Simulation summary

| crystal | case | method | remark | length of the hop over the barrier [Å] | largest net move of an atom of the glass in the hop over the barrier [Å] | barrier of that single hop from its shallower side (at coarser settings) [eV] | barrier of that single hop from its deeper side (at coarser settings) [eV] |
|---|---|---|---|---|---|---|---|
| amorphous ZrSiO4 | one Ar atom, at one cell's bottleneck, in a ring of 2 Zr, 3 Si and 5 O atoms, centred 1.68 Å from the nearest atom of the undisturbed glass, closest contact Ar to O 2.59 Å | r²SCAN+rVV10 | a learned potential made the glass; bonds of the glass change | 4.7 | 0.5 | 2.29 | 2.32 |